Mg2Ni2AgZn5 [P4/mbm]
functional: r²SCAN
calculated energy gap: 0.00 eV

RbAu3Tl4 [P4/mmm]
functional: r²SCAN
reflection dip wavelength λ_dip: 540 nm
R at the reflectance dip: 48 %

SrPdSn2 [Cmcm]
functional: r²SCAN
ρ × λ (worst axis): 24.3 ×10⁻¹⁶ Ω m²

BaMo3Se3 [P63/m]
functional: r²SCAN
hyperbolic bandwidth: 0.41 eV
avg. Im ε_inter for λ from 800 to 2500 nm: 3.4

Y5Re2O12 [C2/m]
functional: r²SCAN
saturation magnetization: 0.047 T

MnV5O12 [C2]
functional: r2SCAN+U
11 component of the elastic stiffness tensor in Voigt notation: 112 GPa
12 component of the elastic stiffness tensor in Voigt notation: 50.6 GPa
13 component of the elastic stiffness tensor in Voigt notation: 43.3 GPa
22 component of the elastic stiffness tensor in Voigt notation: 92.7 GPa
23 component of the elastic stiffness tensor in Voigt notation: 37.9 GPa
33 component of the elastic stiffness tensor in Voigt notation: 114 GPa

CuAuZn2 [I-4m2]
functional: r²SCAN
average QTAIM atomic volume of Cu: 12.5 Å³
average QTAIM atomic volume of Au: 19.8 Å³
average QTAIM atomic volume of Zn: 12.0 Å³

K3CuAu2Cl9 [P-3m1]
functional: r2SCAN+rVV10
formation energy: -1.25 eV per atom

Ti4Ga3 [P63/m]
functional: r²SCAN
ρ × λ (worst axis): 38.2 ×10⁻¹⁶ Ω m²

Ta2CrPt9 [P4/mmm]
functional: r²SCAN
mean atomic volume: 15.5 Å³ per atom

Mg8Pd2Zn [Cm]
functional: r²SCAN
400–700 nm absorption cross section per volume of a sphere in water in the small-particle limit: 14 μm²/μm³
700–1350 nm absorption cross section per volume of a sphere in water in the small-particle limit: 3.2 μm²/μm³

SrPmAgTe3 [P21/m]
functional: r2SCAN+rVV10 shifted to the HSE06 gap
n (λ = 589 nm, E at 19° to c): 3.17
principal refractive index at 589 nm (33° from a): 3.25
refractive index n along [010] at λ = 589 nm: 3.37